Calculated properties

At the DFT (r2SCAN) level, Rb2InRhO4 (P-3m1, no. 164) shows a formation energy from the elements of -1.5 eV/atom. At the r2SCAN+rVV10 level, Tl2ReBr2F4 (C2/m, no. 12) shows a formation energy from the elements of -1.7 eV/atom. According to DFT (r2SCAN), PtCuAg2 (Pmm2, no. 25) has a formation energy from the elements of 0.0 eV/atom. At the DFT (r2SCAN) level, PrFe2Si2 (I4/mmm) shows a formation energy from the elements of -0.5 eV/atom.